{"compound": "Cu2MgGeTe4", "space_group": "No. 121", "method": "r²SCANh", "computed min. direct gap [eV]": 0.96, "D_calc [g/cc]": 5.38, "formation energy ΔEcp relative to the most competing phases [meV/atom]": 15}
{"compound": "Cd5Te4S", "space_group": "No. 160", "method": "r²SCAN's bands fitted to HSE06's (with spin-orbit coupling)", "bandgap of the input band structure (HSE06 with SOC) [eV]": 0.84}
{"compound": "cubic scandium oxide", "space_group": "No. 206", "system": "(111) facet", "method": "r2SCAN", "IP [eV]": 6.37}
{"compound": "In2SbAs", "space_group": "No. 115", "method": "r²SCAN+rVV10", "magnetic moment [μB per atom]": 0.00}
{"compound": "Sr3Cr2O7", "space_group": "No. 139", "method": "r²SCAN+U", "computed min. direct gap [eV]": 0.67, "computed band-gap energy (incl. SOC) [eV]": 0.67}
{"compound": "Mg3HgO4", "space_group": "No. 8", "method": "HSE06", "average volume per atom [A^3/atom]": 13.1}
{"compound": "Ni2Te3O8", "space_group": "C2/c", "method": "r²SCAN+U", "computed energy gap [eV]": 3.49}
{"compound": "Bi2MoO6", "space_group": "No. 64", "method": "r2SCAN", "formation energy from the elements [eV atom⁻¹]": -1.69}
{"compound": "P4ON6", "space_group": "No. 58", "method": "HSE06", "computed min. direct gap [eV]": 6.36, "D_calc [g/cc]": 2.60, "formation energy ΔEcp relative to the most competing phases [meV/atom]": -7}
{"compound": "CuMg2GaS4", "space_group": "Pmn21", "method": "HSE06", "computed min. direct gap [eV]": 3.04, "computed band-gap energy (incl. SOC) [eV]": 3.03}
{"compound": "Ruddlesden-Popper Ba2ZrO4", "method": "DD-r²SCANH with spin-orbit coupling", "Eg^dir − Eg (DD-r2SCANH) [eV]": 0.16}
{"compound": "YCu4P2", "space_group": "No. 136", "method": "r2SCAN", "shear elastic modulus [GPa]": 61, "Young modulus [GPa]": 159}